Calculated properties

Calculations on CaGa4O7 [C2/c] with r2SCAN+rVV10, averaged at 300 K yield an average hole effective mass of 2.87 m_e.
With r2SCAN+rVV10, without spin-orbit coupling, averaged at 300 K, over all directions, we obtain for BiTaO4 [P-1] an average hole effective mass of 1.43 m_e.
Calculations on Ba2ZnO3 [C2/c] with r2SCAN, averaged at 300 K, over all directions yield an average hole effective mass of 3.29 m_e.
Calculations on BaYCuTe3 [Cmcm] with r2SCAN+rVV10, without spin-orbit coupling, averaged at 300 K, over all directions yield an average hole effective mass of 0.48 m_e.